crystal; space group; case; functional; remark; result
monoclinic AlGaTe3 (010) surface; #9; 18.9 Å film; DFT-HSE06; -; electron affinity 4.07 eV
monoclinic GaZn2Rh (010) surface; #11; 6.2 Å film; TM; -; workfunction 4.60 eV
tetragonal GaZn3Ag4Ba2; #115; V_Ag^{×} (site 1 of 3), 30-atom cell, from the pure elements; vdW-DF2; doubtful: it includes the strain energy of another functional's geometry; formation enthalpy 0.08 eV
Zr4InGeN2; P-6m2; (11-20) surface, 6.5 Å film; MACE-MPA-0 (machine-learned potential); -; E_surf 1.54 J/m^2
Ba2AuP; -; (110) film, about 8 Å thick (on the ordered crystal's own axes), with As for the outermost P; DFT-PBEsol; -; theoretical energy gap 0.27 eV
tetragonal Al2NiRu; #123; -; r2SCAN+rVV10; -; DOS within ~0.4 eV of EF 0.246 states/eV per atom
rhombohedral Bi2AuAs; #160; -; DFT-PBEsol; -; DOS within ~0.4 eV of EF 0.425 states/eV per atom
monoclinic SnCdPb2Te4; #10; As_Te (next to 1 Cd, 3 Pb and 2 Sn), 4.17% As; r2SCAN+rVV10; -; theoretical energy of the lowest unoccupied state relative to the highest occupied state 0.000 eV
orthorhombic CoTiP (010) surface; #62; 7.0 Å film; MS1; doubtful: it includes the strain energy of another functional's geometry; E_surf 2.80 J/m^2
rhombohedral Cu3Pt5; #166; -; BEEF-vdW; -; E_f -0.14 eV per atom
tetragonal copper zinc tin sulfide (Cu2ZnSnS4); #112; Al_Sn, 1 in 4; DFT-PBEsol; -; energy of substitution -1.55 eV
tetragonal Bi3Mg4Rb4As; #107; -; CAM-B3LYP; -; theoretical energy gap 3.30 eV